DFT results

LaNiAl4Ge2 in R-3m, -2% biaxial strain in the (0001) plane; v2-sregTM; DOS near EF (about ±0.2 eV) 0.219 states/eV per atom
HfPd6Cd in P4/mmm; DFT-PBEsol; DOS near EF (about ±0.2 eV) 0.743 states/eV per atom; isotropic shear modulus μ (Hill approximation) 64.26 GPa; VRH-averaged elastic modulus E 172.2 GPa; single-crystal elastic constant C11 228.0 GPa; single-crystal elastic constant C12 160.6 GPa; single-crystal elastic constant C13 153.2 GPa
AlPt2In in Pmm2; DFT-HSE06; DOS near EF (about ±0.2 eV) 0.265 states/eV per atom; mean Fermi speed 9.424 10⁵ m/s
Cd4SSe2Te in R3m; SOGGA11; DOS near EF (about ±0.2 eV) 0.122 states/eV per atom
TaCu2Al in P4mm; DFT-PBEsol; DOS near EF (about ±0.2 eV) 0.384 states/eV per atom; mean Fermi speed 5.719 10⁵ m/s; isotropic shear modulus μ (Hill approximation) 68.27 GPa; VRH-averaged elastic modulus E 180.2 GPa; single-crystal elastic constant C11 255.2 GPa; single-crystal elastic constant C12 110.0 GPa
TiZrCGe in P-6m2; r2SCAN+SOC; DOS near EF (about ±0.2 eV) 0.373 states/eV per atom
TaRhNi in P6_3/mmc; WC (remark: doubtful); DOS near EF (about ±0.2 eV) 0.421 states/eV per atom
ZrWMoN2 in Cc; DFT (LDA); DOS near EF (about ±0.2 eV) 0.446 states/eV per atom
Au2InSn in R3m; DFT-r2SCAN; DOS near EF (about ±0.2 eV) 0.381 states/eV per atom; direction-averaged Drude plasma frequency 7.274 eV; Drude plasma frequency for light polarized in the basal plane 7.365 eV; free-carrier plasma energy in the c direction 7.087 eV; (ρλ)_avg over directions 10.80 10⁻¹⁶ Ω m²; ρ0λ within the basal plane 10.54 10⁻¹⁶ Ω m²
LaRhAs in P6_3/mmc; DFT-HSE06; DOS near EF (about ±0.2 eV) 0.795 states/eV per atom
rutile-type ruthenium(IV) oxide, +3.6% shear strain between [110] and [001]; rVV10; DOS near EF (about ±0.2 eV) 0.619 states/eV per atom; energy difference ΔE with respect to the unstrained lattice 4.698 meV/atom; shear stress σs 3.857 GPa
LaZr2Ir2 in I4/mmm, at 3 GPa; DFT-HSE06; DOS near EF (about ±0.2 eV) 0.608 states/eV per atom
Zr2TiCu in P4/mmm; DFT-r2SCAN; DOS near EF (about ±0.2 eV) 0.755 states/eV per atom; mean Fermi speed 2.958 10⁵ m/s
La2CdO2 in I4/mmm; DFT-PBEsol; DOS near EF (about ±0.2 eV) 0.646 states/eV per atom; isotropic shear modulus μ (Hill approximation) 24.53 GPa; VRH-averaged elastic modulus E 64.15 GPa; single-crystal elastic constant C11 112.0 GPa; single-crystal elastic constant C12 40.51 GPa; single-crystal elastic constant C13 39.32 GPa
Fe2Ni3Ag in P4/mmm; MS-PBEl; DOS near EF (about ±0.2 eV) 0.720 states/eV per atom; spin polarization P close to the Fermi level -60.47 %; highest spin moment of any atom 2.818 Bohr magnetons
Ta2Si3C4Ge in I-4m2; DFT-HSE06 (remark: doubtful); DOS near EF (about ±0.2 eV) 0.393 states/eV per atom
CaAgSn3 in I4mm; DFT-PBEsol; DOS near EF (about ±0.2 eV) 0.358 states/eV per atom; single-crystal elastic constant C11 47.78 GPa; single-crystal elastic constant C12 57.61 GPa; single-crystal elastic constant C13 49.08 GPa; single-crystal elastic constant C33 69.53 GPa; single-crystal elastic constant C44 -10.14 GPa
Ta5Nb2 in R-3m; r2SCAN+D3(BJ)-ATM; DOS near EF (about ±0.2 eV) 1.298 states/eV per atom
Au2Ag5 in C2/m; WC; DOS near EF (about ±0.2 eV) 0.264 states/eV per atom
Cu2Al3 in P-3m1; DFT-PBEsol; DOS near EF (about ±0.2 eV) 0.263 states/eV per atom; isotropic shear modulus μ (Hill approximation) 49.91 GPa; VRH-averaged elastic modulus E 130.3 GPa; single-crystal elastic constant C11 186.9 GPa; single-crystal elastic constant C12 87.88 GPa; single-crystal elastic constant C13 56.56 GPa
Sc2AsTe in P63/mmc; SCAN; DOS near EF (about ±0.2 eV) 0.519 states/eV per atom
MnFe2Ga in Fm-3m; DFT-r2SCAN (remark: not the ground state); DOS near EF (about ±0.2 eV) 0.844 states/eV per atom; mean Fermi speed 2.846 10⁵ m/s; spin polarization P close to the Fermi level -44.02 %; highest spin moment of any atom 2.780 Bohr magnetons
Nb3TiC2N2 in Pmm2; DFT-r2SCAN; DOS near EF (about ±0.2 eV) 0.352 states/eV per atom
VNi6Sn in P4/mmm; DFT-HSE06; DOS near EF (about ±0.2 eV) 0.420 states/eV per atom; isotropic shear modulus μ (Hill approximation) 92.55 GPa; VRH-averaged elastic modulus E 241.1 GPa; single-crystal elastic constant C11 301.0 GPa; single-crystal elastic constant C12 152.5 GPa; single-crystal elastic constant C13 160.8 GPa